Simulation summary

According to ωB97M-V//r²SCAN+rVV10 with a CCSD(T) cluster correction, the etch step (*O)2Si(OH)2 + H2O(g) → (*O)Si(OH)3 + *OH (H2O breaking the Si-O back bond) on hydroxylated α-quartz SiO$_2$(0001) surface with a geminal silanol density of 9.7 OH/nm² (1.44 nm² cell) (remark: not checked against measurements) has a ΔE$_{ads}$ before reaction (negative if bound) of -0.44 eV and a product energy with respect to the separated reactants of 0.32 eV.

At the r²SCAN+rVV10 level, the reaction SiH2Cl2(g) → SiHCl2* + H* (dissociative adsorption) at the two atoms of one dimer (bare Si and bare Si) on clean Si(001)-(2×1) with one subsurface Ge atom just below the reaction site (2.36 nm² cell) (remark: not checked against measurements) shows an adsorption energy of the reactant before it reacts (negative values mean binding) of -0.46 eV and an E$_{rxn}$ (product vs. separated reactants) of -2.40 eV.